RPBE ΔSCF on r2SCAN+rVV10 geometries run on adsorbate-free Rh(111), surface Rh atom (bonded to 9 Rh, and to Cl and Mo of the adsorbate; 0.2 Å above the adsorbate-free surface's top heavy atom; one of 2 alike) beside the adsorbed product of the step MoCl5 → MoCl4* + Cl*, areal coverage of 1.01 per square nanometer (remark: its lab check passed, but had no case like this; the product may have lower forms) finished: Fermi-referenced Rh 3d5/2 XPS binding energy calibrated to a single measured peak = 306.97 eV, Rh 3d5/2 core-level shift with respect to the substrate line = -0.25 eV